Simulation summary

Zr6AuBi2 [P31m] by hybrid DFT (HSE06) → density of states within about 0.4 eV of the Fermi level 0.521 states/eV per atom
pyrite IrO2, As-for-O substitution, 1 of 16 replaced by DFT (r2SCAN) → density of states within about 0.4 eV of the Fermi level 0.589 states/eV per atom
Ca2 S1 [R-3m] by DFT (r2SCAN) → density of states within about 0.4 eV of the Fermi level 0.402 states/eV per atom
Ni1 Rh4 [I4/m], neutral Ni-on-Rh antisite, 30-site supercell by hybrid DFT (HSE06) → density of states within about 0.4 eV of the Fermi level 1.047 states/eV per atom
Pd4 Ti3 [R-3] by BLYP → density of states within about 0.4 eV of the Fermi level 1.155 states/eV per atom
Nb1 Sn4 Ti1 [I4/mcm] by WC → density of states within about 0.4 eV of the Fermi level 0.673 states/eV per atom
TaIrCo [P63/mmc] by DFT-PBEsol → density of states within about 0.4 eV of the Fermi level 0.664 states/eV per atom, shear modulus (Hill average) 134.1 GPa, Young's modulus (Hill average) 350.5 GPa, elastic constant C11 512.2 GPa, elastic constant C12 253.2 GPa, elastic constant C13 157.7 GPa
Ag2 Cu1 S4 Si1 [I-4], neutral Ag vacancy (site 1 of 2), 32-site supercell by r2SCAN+rVV10 (remark: doubtful: the average over energy may be far from the value at the Fermi level itself, and can even change the other way) → density of states within about 0.4 eV of the Fermi level 0.612 states/eV per atom
Pd3S [Cmcm], Bi substituting for Pd (9-fold site), 1 in 24 by r2SCAN+SOC → density of states within about 0.4 eV of the Fermi level 0.514 states/eV per atom
Ga1 Ge1 Pt1 [F-43m], Au-for-Pt substitution, 1 of 8 replaced by hybrid DFT (HSE06) → density of states within about 0.4 eV of the Fermi level 0.246 states/eV per atom
Al2 Nb2 Ti3 [R-3m], neutral Nb-on-Ti antisite (next to 6 Al, 2 Nb and 6 Ti), 28-site supercell by hybrid DFT (HSE06) → density of states within about 0.4 eV of the Fermi level 0.760 states/eV per atom
Co2 Sc5 Te1 [Fmmm], Bi-for-Sc substitution (4-fold site), 1 of 20 replaced by r2SCAN+SOC → density of states within about 0.4 eV of the Fermi level 0.900 states/eV per atom
Ni1 Ru3 Sc2 [R-3m], Zr-for-Sc substitution, 1 of 8 replaced by HSE12s → density of states within about 0.4 eV of the Fermi level 0.458 states/eV per atom
Ag1 Au2 Cu1 Sn2 [Cmme] by r2SCAN+D3(BJ)+SOC → density of states within about 0.4 eV of the Fermi level 0.303 states/eV per atom
β-W, Sn on a lattice site (14-fold site), 1 of 32 replaced by MS0 → density of states within about 0.4 eV of the Fermi level 0.462 states/eV per atom
La2 Mg1 Pd2 [P4/mbm], neutral Mg vacancy, 30-site supercell by DFT-PBEsol → density of states within about 0.4 eV of the Fermi level 0.703 states/eV per atom
TiW4Si10 [I4/mmm] by rev-vdW-DF2 → density of states within about 0.4 eV of the Fermi level 0.212 states/eV per atom
Sb1 U1 [Pm-3m], Bi-for-Sb substitution, 1 of 16 replaced by MGGAC → density of states within about 0.4 eV of the Fermi level 1.139 states/eV per atom, spin polarisation near the Fermi level 76.05 %, net spin moment of the cell 48.31 μB, largest spin moment on one atom 2.880 μB
Ge9 Si1 Sn6 [Cm], neutral Ge self-interstitial, 32-site supercell by DFT (LDA) → density of states within about 0.4 eV of the Fermi level 0.271 states/eV per atom
Al4 Ba1 Ir1 [Pmma] by r2SCAN+SOC → density of states within about 0.4 eV of the Fermi level 0.328 states/eV per atom
Mg1 Y1 Zn1 [P31m] by vdW-DF3-opt2 → density of states within about 0.4 eV of the Fermi level 0.752 states/eV per atom
Si3 Sn1 Sr2 Zn4 [P-4m2] by DFT-PBEsol → density of states within about 0.4 eV of the Fermi level 0.174 states/eV per atom
Au1 C3 Co3 Pd2 Y6 [C2/m] by DFT-PBEsol → density of states within about 0.4 eV of the Fermi level 0.487 states/eV per atom, energy of mixing from Y2CoPdC and Y2CoAuC in the P4/mmm structure -1.405 meV/atom
Cu2 Hf3 Pt1 Zn3 [P-62m], Cd-for-Zn substitution, 11.1% Cd substitution by hybrid DFT (HSE06) → density of states within about 0.4 eV of the Fermi level 0.551 states/eV per atom